Within DFT-r2SCAN, hexagonal SrPt3Zn2 in P6/mmm is found to have a density of 12.28 g/cc, an atomisation energy per atom of 4.46 eV atom⁻¹ and a density of states at the Fermi level of 0.334 per eV per atom.

Within r²SCAN+U, Co3Fe8O16 in P2/m is found to have a density of 5.03 g/cc.

Within DFT-r2SCAN, triclinic MoSI in P-1 is found to have a density of 5.65 g/cc, a formation energy with respect to competing phases of 133 meV per atom and an atomisation energy per atom of 3.88 eV atom⁻¹.

orthorhombic CaIn2S4 in Imma was studied in DFT-r2SCAN, where its density equals 3.90 g/cc, its formation energy with respect to competing phases equals 45 meV per atom and its atomisation energy per atom equals 3.88 eV atom⁻¹. Measurements on CaIn2S4 (spinel, Fd-3m) find a density of 4.1 g/cm³.

Within DFT-PBEsol, NiAs-type TiTe in P63/mmc is found to have a density of 7.15 g/cc and a density of states at the Fermi level of 0.66 per eV per atom.

rhombohedral Ba2NiTeO6 in R-3m was studied in r²SCAN+U, where its density equals 6.61 g/cc and its formation energy with respect to competing phases equals -50 meV per atom.

RbCdZrF7 in Cmcm was studied in DFT-r2SCAN, where its density equals 4.34 g/cc, its formation energy with respect to competing phases equals 2 meV per atom and its atomisation energy per atom equals 4.80 eV atom⁻¹.

Within DFT-PBE, tetragonal TbCr2Si2 in I4/mmm (no spin) is found to have a density of 6.69 g/cc and a density of states at the Fermi level of 1.38 per eV per atom.

rhombohedral BaNi2V2O8 in R-3 was studied in DFT-PBEsol, where its density equals 5.05 g/cc.

hexagonal HfNiSn in P-62c was studied in DFT-PBE, where its density equals 11.07 g/cc, its formation energy with respect to competing phases equals 184 meV per atom, its atomisation energy per atom equals 5.22 eV atom⁻¹ and its density of states at the Fermi level equals 0.81 per eV per atom. When HfNiSn (AgAsMg type, F-43m) is measured, the density is 10.5 g/cm³ (powder, X-ray density).

Within DFT-PBE, RbUSe2 in R-3m is found to have a density of 6.33 g/cc, a formation energy with respect to competing phases of -16 meV per atom, an atomisation energy per atom of 4.29 eV atom⁻¹ and a density of states at the Fermi level of 1.14 per eV per atom.

Within DFT-PBE, hexagonal BaRhTe in P63/mmc is found to have a density of 6.99 g/cc, a formation energy with respect to competing phases of 312 meV per atom, an atomisation energy per atom of 4.24 eV atom⁻¹ and a density of states at the Fermi level of 1.01 per eV per atom.

triclinic Mg2P2O7·3H2O in P1 was studied in DFT-r2SCAN, where its density equals 2.72 g/cc, its formation energy with respect to competing phases equals 50 meV per atom and its atomisation energy per atom equals 4.59 eV atom⁻¹. As measured, Mg2P2O7(H2O)3 (amorphous) has a density of 2.56 g/cm³ (specific gravity).

Within r²SCAN+rVV10, trigonal Hg6I5Cl in P3m1 is found to have a density of 7.32 g/cc, a formation energy with respect to competing phases of 61 meV per atom and an atomisation energy per atom of 1.39 eV atom⁻¹.

hexagonal ZrCr2B6 in P6/mmm (no spin) was studied in DFT-r2SCAN, where its density equals 5.76 g/cc, its atomisation energy per atom equals 5.99 eV atom⁻¹ and its density of states at the Fermi level equals 0.69 per eV per atom.

ScRh2B2 in Fddd was studied in DFT-r2SCAN, where its density equals 6.71 g/cc, its atomisation energy per atom equals 6.10 eV atom⁻¹ and its density of states at the Fermi level equals 0.441 per eV per atom.

rhombohedral Ac4S3F2 in R-3m was studied in r²SCAN+rVV10, where its density equals 7.75 g/cc, its atomisation energy per atom equals 5.74 eV atom⁻¹ and its density of states at the Fermi level equals 0.439 per eV per atom.

Within DFT-r2SCAN, orthorhombic AgSnTe2 in Pmmn is found to have a density of 7.18 g/cc, a formation energy with respect to competing phases of 24 meV per atom and a density of states at the Fermi level of 0.33 per eV per atom.

Within DFT-r2SCAN, tetragonal NeVOF2 in P4mm is found to have a density of 3.63 g/cc and an atomisation energy per atom of 4.21 eV atom⁻¹.

Li2MgSnS4 in Pna21 was studied in DFT-r2SCAN, where its density equals 2.66 g/cc and its atomisation energy per atom equals 3.71 eV atom⁻¹.

Within DFT-PBE, CsGaS2-mC16 is found to have a density of 3.34 g/cc, a formation energy with respect to competing phases of -62 meV per atom and an atomisation energy per atom of 3.44 eV atom⁻¹.

Within r²SCAN+U+rVV10, monoclinic TlWOCl4 in C2/m is found to have a density of 5.56 g/cc and a formation energy with respect to competing phases of -5 meV per atom.

Within DFT-PBE, trigonal MgSO4 in P3121 is found to have a density of 2.21 g/cc and an atomisation energy per atom of 4.75 eV atom⁻¹. Experiment gives MgSO4 (orthorhombic) a density of 2.93 g/cm³. Experiment gives MgSO4 (phase not stated) a cohesive energy of 2708.1 kJ/mol (298.15 K, atomisation enthalpy at 298 K).

orthorhombic Ca2Fe2O5 in Ima2 was studied in DFT-r2SCAN, where its density equals 4.07 g/cc, its formation energy with respect to competing phases equals -41 meV per atom and its atomisation energy per atom equals 5.50 eV atom⁻¹. As measured, Ca2Fe2O5 (Pnma) has a density of 4.01 g/cm³.